Computed values

Si(110) covered by a monolayer of hydrogen (one atom bound to each uppermost Si), methoxo(methyl)bis(methylcyclopentadienyl)hafnium adsorbed, 1.25 nm² cell
functional: transition-state theory on optB88-vdW//r2SCAN+rVV10
remark: not checked against measurements
log10 of the rate constant for non-dissociative desorption in s⁻¹ at 150 °C: 9.6
log10 of the rate constant for non-dissociative desorption in s⁻¹ at 250 °C: 11.3
log10 of the rate constant for non-dissociative desorption in s⁻¹ at 350 °C: 12.4
log10 of the rate constant for non-dissociative desorption in s⁻¹ at 450 °C: 13.1

bare Cu(111), Hf(NO3)4 adsorbed on a full inhibitor layer of aniline (bound by aniline → C6H6N* + ½ H2; 5.4 per nm²), less one molecule per cell,, 1.48 nm² cell
functional: transition-state theory on optB88-vdW//r2SCAN+rVV10
remark: not checked against measurements; with estimated vibrations
log10 of the rate constant for non-dissociative desorption in s⁻¹ at 350 °C: 13.0

amorphous HfO2 with 6.7 OH per nm², Hf(NO3)4 adsorbed on a full inhibitor layer of aniline (bound by aniline + OH* → C6H6N* + H2O; 4.2 per nm²), 1.19 nm² cell
functional: transition-state theory on HSE06-D3(BJ)//r2SCAN+rVV10
remark: not checked against measurements; one patch of a glass that a learned potential made; with estimated vibrations
log10 of the rate constant for non-dissociative desorption in s⁻¹ at 150 °C: 12.8

bare TiN(100), bis(cyclopentadienyl)nickel adsorbed on a full inhibitor layer of butanethiol (bound by BuSH → C4H9S* + ½ H2; 5.6 per nm²), 1.78 nm² cell
functional: transition-state theory on optB88-vdW//r2SCAN+rVV10
remark: not checked against measurements; the reference layer relaxed to a lower form; with estimated vibrations
log10 of the rate constant for non-dissociative desorption in s⁻¹ at 150 °C: 11.6
log10 of the rate constant for non-dissociative desorption in s⁻¹ at 250 °C: 12.6